{"formula": "hydroxylated α-cristobalite SiO2(101) with 4.9 single silanols per nm²", "case": "reaction O-VCl3* + H2O → O-VCl2(OH)* + HCl (co-reactant's ligand exchange; following O-H* + VCl4 → O-VCl3* + HCl; the grafted V is bonded to one O and one OH of the surface), 1.63 nm² cell", "xc": "r2SCAN+rVV10", "Bader atomic charge Q(V) of the reacting atom in the transition-state structure [e]": 2.02, "Bader atomic charge Q(Cl) of the reacting atom in the transition-state structure [e]": -0.49}